r²SCAN predicts that a neutral interstitial Cu atom in TlAlI4 (P21/c, No. 14) (24-atom cell, μ_i = μ_i(pure element)) has an E_f of 2.21 eV.
rVV10 gives a neutral Pd vacancy defect (site 4 of 4) in ordered PdTe1.25S0.75 (P3m1, No. 156) (36-atom cell, μ_i = μ_i(pure element)) an E_f of 0.96 eV.
OFR2 gives a neutral Ta vacancy defect in Ta2NbIr (P42/mmc, No. 131) (32-atom cell, μ_i = μ_i(pure element)) (remark: doubtful: it includes the strain energy of another functional's geometry) an E_f of 3.43 eV.
BEEF-vdW predicts that a neutral As vacancy (site 2 of 4) in Ga2Al5BAs8 (Fmm2) (32-atom cell, from the pure elements) (remark: doubtful: it includes the strain energy of another functional's geometry) has an E_f of 3.56 eV.
LDA gives a neutral Sn vacancy in BeCdSn2As4 (I-42m) (32-atom cell, from the pure elements) (remark: doubtful: it includes the strain energy of another functional's geometry) an E_f of 3.91 eV.
OFR2 gives a neutral Ta vacancy (site 1 of 2) in Ta3NbCo12 (P-6m2) (48-atom cell, from the pure elements) (remark: doubtful: it includes the strain energy of another functional's geometry) an E_f of 4.69 eV.
LDA predicts that a neutral Ar interstitial in Mg15Sb (P-6m2) (48-atom cell, Sb-rich) (remark: doubtful: it includes the strain energy of another functional's geometry) has an E_f of 3.59 eV.
r²SCAN gives a neutral Hf-on-Sc antisite (next to 12 Al and 4 Sc) in Sc3HfAl8 (Cm) (36-atom cell, from the pure elements) an E_f of 0.13 eV.
r2SCAN-L gives a neutral Hf vacancy in Hf2V3Fe (R-3m) (24-atom cell, from the pure elements) an E_f of 4.89 eV.
r²SCAN gives neutral Sb on the As site in ordered GaAs0.25Sb0.75 (P-4m2, No. 115) (32-atom cell, μ_i = μ_i(pure element)) an E_f of 0.29 eV.
r2SCAN+D4 predicts that a neutral interstitial He atom in K3CaHP2O8 (C2/m, No. 12) (30-atom cell, μ_i = μ_i(pure element)) (remark: doubtful) has an E_f of 0.34 eV.
r2SCAN+D4 predicts that a neutral Zn vacancy defect (site 1 of 4) in ordered ZnS0.75Te0.25 (R3m, No. 160) (32-atom cell, μ_i = μ_i(pure element)) (remark: doubtful) has an E_f of 2.54 eV.
N12 gives a neutral Al-on-Mg antisite (4-fold site) in Mg2GaAl3O8 (R3m) (56-atom cell, from the pure elements) (remark: doubtful: it includes the strain energy of another functional's geometry) an E_f of 0.99 eV.
HSE gives neutral As on the Ga site in ordered Ga0.5Al0.5As0.5Sb0.5 (P-4m2, No. 115) (32-atom cell, μ_i = μ_i(pure element)) (remark: doubtful: it includes the strain energy of another functional's geometry) an E_f of 1.99 eV.
GGA-PBEsol predicts that neutral Mn on the Al site (11-fold site) in MnPt2Al4 (R-3m, No. 166) (28-atom cell, μ_i = μ_i(pure element)) has an E_f of 1.47 eV.
HSE predicts that a neutral Fr vacancy defect in Fr2AgBiCl6 (Fm-3m, No. 225) (30-atom cell, μ_i = μ_i(pure element)) (remark: doubtful: it includes the strain energy of another functional's geometry) has an E_f of 4.83 eV.
GGA-PBEsol gives a neutral As vacancy defect (site 3 of 3) in Ga6NP2As3 (C2, No. 5) (36-atom cell, μ_i = μ_i(pure element)) an E_f of 2.65 eV.
HSE predicts that a neutral O vacancy (site 2 of 4) in AgNiSO4F (P-1) (32-atom cell, from the pure elements) (remark: doubtful) has an E_f of 2.73 eV.
GGA-PBEsol gives a neutral Al vacancy defect in Fe2Pt3Al (Cmmm, No. 65) (36-atom cell, μ_i = μ_i(pure element)) an E_f of 2.51 eV.
GGA-PBEsol predicts that neutral Sn on the Si site (site 2 of 5) in SnSi11 (C222, No. 21) (48-atom simulation cell, Si-rich chemical potentials) has an E_f of -0.12 eV.
r²SCAN predicts that neutral Y on the Sn site (site 2 of 2) in Y8InSn5 (I-4, No. 82) (28-atom cell, μ_i = μ_i(pure element)) has an E_f of 3.66 eV.
MS1 gives a neutral native Au interstitial in Au3Ag7In2 (P3m1, No. 156) (48-atom cell, μ_i = μ_i(pure element)) (remark: doubtful: it includes the strain energy of another functional's geometry) an E_f of 0.81 eV.
AM05 gives a neutral Li vacancy defect (site 6 of 6) in Li6CuB4O10 (P1, No. 1) (42-atom cell, μ_i = μ_i(pure element)) (remark: doubtful: it includes the strain energy of another functional's geometry) an E_f of 2.51 eV.
r²SCAN predicts that a neutral O vacancy defect (next to 1 Sn and 3 Zn) in ordered Mg0.5Zn1.5SnO4 (Imm2, No. 44) (28-atom cell, μ_i = μ_i(pure element)) has an E_f of 4.36 eV.
r2SCAN+rVV10 gives a neutral Ni vacancy in Mg2Rh5NiB2 (P4/mbm) (40-atom cell, from the pure elements) an E_f of 1.32 eV.
r²SCAN gives a neutral Hf vacancy defect (4-fold site) in ScHf2NbO8 (I-4, No. 82) (24-atom cell, μ_i = μ_i(pure element)) an E_f of 16.88 eV.
optB88-vdW gives neutral Y on the Pt site in CaYPt2 (P4/mmm, No. 123) (32-atom cell, μ_i = μ_i(pure element)) (remark: doubtful: it includes the strain energy of another functional's geometry) an E_f of 3.12 eV.
WC gives a neutral Cd vacancy defect (site 2 of 5) in Cd5Hg2Se7 (P1, No. 1) (28-atom cell, μ_i = μ_i(pure element)) (remark: doubtful: it includes the strain energy of another functional's geometry) an E_f of 3.17 eV.
HSE predicts that a neutral P vacancy defect (site 2 of 4) in GaAl5P6 (R3, No. 146) (48-atom cell, μ_i = μ_i(pure element)) has an E_f of 4.78 eV.
HSE gives a neutral S vacancy defect (site 3 of 6) in Zn7S6Se (R3m, No. 160) (42-atom cell, μ_i = μ_i(pure element)) (remark: doubtful: it includes the strain energy of another functional's geometry) an E_f of 3.81 eV.
r2SCAN-L predicts that a neutral Mg vacancy defect in MgYHgTl (F-43m, No. 216) (32-atom cell, μ_i = μ_i(pure element)) (remark: doubtful: it includes the strain energy of another functional's geometry) has an E_f of 0.87 eV.
GGA-PBEsol gives neutral Pb on the Sn site in PbSnSeTe (P2/m, No. 10) (32-atom cell, μ_i = μ_i(pure element)) an E_f of -0.19 eV.